| compound | system | method | remark | result |
|---|---|---|---|---|
| amorphous InGaZnO4 of low density (5.24 g/cm³) | In atom (bonded to 4 O; to 5 O without the defect; 1.73 Å from the defect) at an O vacancy holding one H (charge -1; as H on metal; the missing O was bonded to 1 In and 2 Zn; nearest metals In at 1.7 Å, Zn at 1.8 Å, Zn at 1.9 Å, Zn at 2.5 Å and Zn at 3.2 Å) | LAK on r2SCAN geometries | such values missed their lab check, which had only other elements; a learned potential made the glass; metals trap two of the electrons, and in HSE06 such forms are almost never as stable as charge +1 | C_Q (e²qQ/h) of ¹¹⁵In 336 MHz |
| amorphous multicomponent oxide with In, Ga and Zn cations in a mole ratio of 2:1:3 | In atom (bonded to 6 O; 3.65 Å from the defect) at an O vacancy holding two H (charge 0; as two H on metals; the missing O was bonded to 1 In and 2 Zn; nearest metals Zn at 2.2 Å, In at 2.2 Å, Zn at 2.4 Å, In at 2.9 Å and Zn at 3.2 Å) | r2SCAN | such values missed their lab check, which had only other elements; a learned potential made the glass | C_Q (e²qQ/h) of ¹¹⁵In -214 MHz; electric-field-gradient (EFG) asymmetry η 0.12 |
| amorphous In-Ga-Zn oxide (In:Ga:Zn = 4:1:1) | In atom (bonded to 6 O; 2.57 Å from the defect) at interstitial H (charge +1; as a hydroxyl; nearest metals In at 2.5 Å, In at 2.6 Å, In at 2.8 Å, Ga at 3.1 Å and In at 3.1 Å) | LAK on r2SCAN geometries | such values missed their lab check, which had only other elements; a learned potential made the glass; the sign means little, as η is near 1 | C_Q (e²qQ/h) of ¹¹⁵In 237 MHz |
| amorphous multicomponent oxide with In, Ga and Zn cations in a mole ratio of 10:1:1 | In atom (bonded to 5 O; 3.18 Å from the defect) at interstitial H (charge +1; as a hydroxyl; nearest metals In at 2.5 Å, In at 2.6 Å, In at 2.8 Å, In at 2.9 Å and In at 2.9 Å) | HSE06 on r2SCAN geometries | such values missed their lab check, which had only other elements; a learned potential made the glass; the structure isn't a minimum in HSE06; includes a lasting rearrangement of the glass | C_Q (e²qQ/h) of ¹¹⁵In 128 MHz |
| amorphous In-Ga-Zn oxide (In:Ga:Zn = 1:1:4) | In atom (bonded to 6 O; 3.80 Å from the defect) at an O vacancy holding one H (charge -1; as H on metal; the missing O was bonded to 1 In and 2 Zn; nearest metals Zn at 1.9 Å, Zn at 1.9 Å, In at 2.5 Å, Zn at 3.0 Å and Ga at 3.1 Å) | LAK on r2SCAN geometries | such values missed their lab check, which had only other elements; a learned potential made the glass; metals trap two of the electrons, and in HSE06 such forms are almost never as stable as charge +1; includes a lasting rearrangement of the glass; the sign means little, as η is near 1 | C_Q (e²qQ/h) of ¹¹⁵In 131 MHz |
| amorphous multicomponent oxide with In, Ga and Zn cations in a mole ratio of 1:3:2 | In atom (bonded to 5 O at 2.05 to 2.28 Å), defect-free, quenched sample 1 | r2SCAN with semicore states | such values missed their lab check, which had only other elements; a learned potential made the glass | C_Q (e²qQ/h) of ¹¹⁵In -185 MHz |
| amorphous InGaO_x (In/Ga = 3/1) | In atom (with a share of the trapped electrons; neighbours O at 2.07, 2.14 and 2.15 Å; nearest metal In at 2.87 Å; 1.81 Å from the defect) at an O vacancy (charge 0; the missing O was bonded to 4 In; nearest metals In at 1.8 Å, In at 2.2 Å, In at 2.3 Å, In at 2.4 Å and Ga at 3.6 Å) | LAK on r2SCAN geometries | such values missed their lab check, which had only other elements; a learned potential made the glass | C_Q (e²qQ/h) of ¹¹⁵In 247 MHz; electric-field-gradient (EFG) asymmetry η 0.20 |
| amorphous multicomponent oxide with In, Ga and Zn cations in a mole ratio of 3:2:1 | In atom (bonded to 6 O at 2.05 to 2.44 Å), defect-free, quenched sample 2 | LAK on r2SCAN geometries | such values missed their lab check, which had only other elements; a learned potential made the glass; the sign means little, as η is near 1 | C_Q (e²qQ/h) of ¹¹⁵In 324 MHz |
| amorphous In-Zn oxide (In:Zn = 2:1) | In atom (bonded to 6 O; 3.01 Å from the defect) at an O vacancy holding one H (charge -1; as H on metal; the missing O was bonded to 3 In; nearest metals In at 1.5 Å, In at 2.1 Å, In at 2.4 Å, Zn at 2.4 Å and In at 3.6 Å) | HSE06 on r2SCAN geometries | such values missed their lab check, which had only other elements; a learned potential made the glass; it may ionize in a larger cell; metals trap two of the electrons, and in HSE06 such forms are almost never as stable as charge +1; includes a lasting rearrangement of the glass | C_Q (e²qQ/h) of ¹¹⁵In 137 MHz |
| amorphous InZnO_x (In/Zn = 1/5) | In atom (bonded to 5 O; 3.56 Å from the defect) at an O vacancy holding two H (charge +2; as one H on metal and a hydroxyl; the missing O was bonded to 3 In; nearest metals In at 2.1 Å, In at 2.2 Å, In at 2.9 Å, Zn at 3.5 Å and In at 3.6 Å) | LAK on r2SCAN geometries | such values missed their lab check, which had only other elements; a learned potential made the glass; the sign means little, as η is near 1 | C_Q (e²qQ/h) of ¹¹⁵In -151 MHz |
| amorphous multicomponent oxide with In, Ga and Zn cations in a mole ratio of 3:1:2 | In atom (bonded to 5 O; to 6 O without the defect; 2.48 Å from the defect) at an O vacancy (charge +2; the missing O was bonded to 3 In and 1 Zn; nearest metals In at 2.4 Å, In at 2.5 Å, In at 2.6 Å, Zn at 2.8 Å and In at 3.5 Å) | HSE06 on r2SCAN geometries | such values missed their lab check, which had only other elements; a learned potential made the glass | C_Q (e²qQ/h) of ¹¹⁵In -140 MHz |
| amorphous InGaO_x (In/Ga = 1/5) | In atom (bonded to 5 O at 2.08 to 2.26 Å), defect-free, quenched sample 1 | r2SCAN | such values missed their lab check, which had only other elements; a learned potential made the glass | C_Q (e²qQ/h) of ¹¹⁵In -302 MHz; electric-field-gradient (EFG) asymmetry η 0.71 |